First-principles data

- a-HfO2 (6.7 OH/nm²), tetrakis(dimethylamido)hafnium adsorbed on a full inhibitor layer of imidazole (bound by imidazole + OH* → C3H3N2* + H2O; 3.3 per nm²), surface cell area 1.19 nm², p = 10 Pa: transition-state theory on r2SCAN+rVV10 (remark: not checked against measurements; one patch of a glass that a learned potential made; with estimated vibrations) log10 of the equilibrium fractional coverage of the molecular (non-dissociated) precursor state at 250 °C, ignoring its reactions -4.3